Cu₂Au in I4/mmm, no. 139 by r2SCAN meta-GGA -> lattice constant a 3.084 Å, c 8.538 Å
ZrMg₃ in P4/mmm, no. 123 by MS2 -> density of states within about 0.4 eV of the Fermi energy 0.590 states/eV per atom
Ca2NiC2 in P-3m1 by PET-OMat-S (machine-learned potential) -> frequency of the lowest Γ-point optical mode (negative values denote imaginary frequencies) 79.83 cm⁻¹
AlRu₄Nb₂Ti in R3̄m, no. 166, substitutional mercury impurity at the aluminum site, 1 out of 4 by r2SCAN meta-GGA -> density of states within about 0.4 eV of the Fermi energy 0.564 states/eV per atom